Computed values

Crystal & Case & Theory & Remark & Defect transition level (+2/+1) above E_V of InAs [eV] & Trap depth below the InAs conduction band edge, +2/+1 transition [eV] & E_t − E_v (+2/+1), a-Al2O3 [eV] & Trap level (+2/+1) below E_C of a-Al2O3 [eV] & Defect transition level (+1/0) above E_V of InAs [eV] & Trap depth below the InAs conduction band edge, +1/0 transition [eV] \\
\hline
As on In's site near the interface of Al2O3 on In-terminated InAs(001) & 6.8 Å into the InAs from interface 1, the upper cation-terminated (001) face of InAs against Al2O3, at a site bonded to 4 As & HSE06 & one site in one model; one charge is only metastable; this method missed its lab check & 0.46 & -0.22 & 2.83 & 2.61 & 0.53 & -0.28 \\